low-cristobalite SiO$_{2}$(101) carrying 4.9 single (Q³) SiOH groups per 100 Å², reaction O-SiH(NMe2)2* + OH → O-SiH(NMe2)(OH)* + NMe2 (ligand's substitution by a radical; following O-H* + SiH(NMe2)3 → O-SiH(NMe2)2* + HNMe2; the grafted Si is bonded to one O of the surface), 1.63 nm² cell by rev-vdW-DF2//r²SCAN+rVV10 (remark: not checked against measurements; a higher saddle may lie on the way; an electron probably moves, or a bond changes, on adsorption; the surface has already gained unpaired spins) -> activation energy from the adsorbed state 0.25 eV
Ge(111) terminated with one F per outermost Ge atom, etch step (*Ge)2GeF2 + Br(g) → (*Ge)GeBrF2 + *Ge• (Br• breaking the Ge-Ge back bond; once the site has reacted with 1 F2), 1.25 nm² cell by r²SCAN+rVV10 (remark: this method missed its lab check on barriers; an adsorbed atom starts beneath the surface; no saddle was found; semilocal DFT tends to lower or remove radicals' barriers) -> activation barrier from the start of the path 0.00 eV